Calculated properties

amorphous InGaZnO4 of low density (5.53 g/cm³), In atom (neighbours O at 2.03, 2.09, 2.17, 2.18 and 2.21 Å; nearest metal In at 3.12 Å; 2.29 Å from the defect) at an O vacancy (charge +1; the missing O was bonded to 3 In; nearest metals In at 2.1 Å, In at 2.3 Å, In at 2.4 Å, Ga at 3.6 Å and Zn at 3.7 Å) / HSE06 on r2SCAN geometries (remark: not checked against measurements; a learned potential made the glass; this method's Ga and In couplings were 30 to 70% too small in two measured radicals; the isotropic part lacks core polarization; this form is never the stable one in HSE06) / ¹¹⁵In hyperfine tensor average (Axx + Ayy + Azz)/3 145 MHz / ¹¹⁵In hyperfine coupling tensor principal component (smallest in magnitude) 141 MHz / ¹¹⁵In A-tensor principal value (middle by absolute value) 142 MHz / ¹¹⁵In A-tensor principal value (largest by absolute value) 151 MHz